DFT results

Calculations on tellurium (space group P212121, No. 19) with PBEsol+D3 (remark: doubtful: it includes the strain energy of another functional's geometry) yield an energy difference ΔE with respect to the P41 phase of -35.15 meV/atom.